Task: estimate the r2SCAN with HSE06 band edges result for a strontium-on-silver substitution in AgCuHgSiSe4 (I-4) (remark: further charges may be stable).
Answer: transition level ε(+/0) measured from the VBM 0.84 eV and transition level ε(+/0) measured down from the CBM 0.01 eV

Q: What does DFT (r2SCAN) give for the Sc5Se7 (101) surface (C2/m) (outermost layer Se, subsurface Se, Se and Sc)?
A: The γ_surf is 0.5 J m⁻².